PBEsol on rescaled r2SCAN geometries gives an isolated [111] nanowire with a diameter of 0.56 nm, made of RuSi (ruthenium monosilicide) (space group Pm-3m) (10 atoms per repeat, as Ru5Si5) a largest local magnetic moment on any atom of 0.28 μB, a minimum local magnetic moment (negative if antiparallel to the largest) of -0.01 μB and a Σμ_i over all atoms in the 10-atom cell of 0.92 μB.
r2SCAN meta-GGA gives an isolated [2-1-10] nanowire with a diameter of 0.46 nm, made of VSi2 (vanadium disilicide) (space group P6222) (6 atoms per repeat, as V2Si4) (remark: magnetic here, unlike the bulk, perhaps spuriously; its moments gain little, and may vanish with more k-points) a largest local magnetic moment on any atom of 1.81 μB, a minimum local magnetic moment (negative if antiparallel to the largest) of -1.81 μB and a Σμ_i over all atoms in the 6-atom cell of 0.00 μB.
RPBE on rescaled r2SCAN geometries gives an isolated [110] nanowire with a diameter of 0.78 nm, made of Al3Sc (scandium trialuminide) (space group Pm-3m) (16 atoms per repeat, as Al12Sc4) (remark: functionals differ widely on its moments; its moments gain little, and may vanish with more k-points) a largest local magnetic moment on any atom of 0.00 μB.
RPBE on rescaled r2SCAN geometries gives a free-standing 0.66 nm thick (112) film of NbP (space group I41md) (6 atomic layers, unlike faces with the top one Nb-terminated) (remark: functionals differ widely on its moments) a largest local magnetic moment on any atom of 0.41 μB, a minimum local magnetic moment (negative if antiparallel to the largest) of -0.01 μB and a Σμ_i over all atoms in the 12-atom cell of 1.20 μB.
RPBE on rescaled r2SCAN geometries gives an isolated [100] nanowire with a diameter of 0.85 nm, made of CoSi2 (cobalt disilicide) (space group Fm-3m) (24 atoms per repeat, as Co8Si16) (remark: functionals differ widely on its moments) a largest local magnetic moment on any atom of 0.69 μB, a minimum local magnetic moment (negative if antiparallel to the largest) of -0.54 μB and a Σμ_i over all atoms in the 24-atom cell of 0.09 μB.
r2SCAN meta-GGA predicts that cleavage on the (310) plane of Mo (space group Im-3m) (cut between atomic planes 1.00 Å apart) (remark: r2SCAN probably overstates the clean faces' magnetism) has a maximum local magnetic moment at a rigid opening of 2.6 Å of 0.48 μB, a maximum local magnetic moment at a rigid opening of 3.6 Å of 0.61 μB and a maximum local magnetic moment at large rigid separation of 0.58 μB.
RPBE on rescaled r2SCAN geometries predicts that an isolated [110] nanowire with a diameter of 0.43 nm, made of ZrN (zirconium nitride) (space group Fm-3m) (4 atoms per repeat, as Zr2N2) has a largest local magnetic moment on any atom of 0.32 μB, a minimum local magnetic moment (negative if antiparallel to the largest) of -0.02 μB and a Σμ_i over all atoms in the 4-atom cell of 0.60 μB.
PBEsol on rescaled r2SCAN geometries predicts that a freestanding 1.41-nm-thick (10-10)-oriented thin film of Ru (ruthenium) (space group P63/mmc) (12 atomic layers, both faces Ru-terminated and cut 0.78 Å above the next layer) (remark: functionals differ widely on its moments) has a largest local magnetic moment on any atom of 0.18 μB, a minimum local magnetic moment (negative if antiparallel to the largest) of 0.00 μB and a Σμ_i over all atoms in the 12-atom cell of 0.50 μB.